First-principles data

Calculations on gaseous Hf(allyl)(NMe2)3 (name: (allyl)tris(dimethylamido)hafnium) with ωB97X-D3(BJ) yield a smallest N-Hf-allyl angle of 102 degrees and a largest N-Hf-allyl angle of 130 degrees.